DFT results

marshite (CuI) / r2SCAN+D3(BJ) / energy relative to the P-3m1 structure: 5.93 meV/atom
SiSn (space group P63mc) / DFT-PBE / energy relative to the P-3m1 structure: -38.84 meV/atom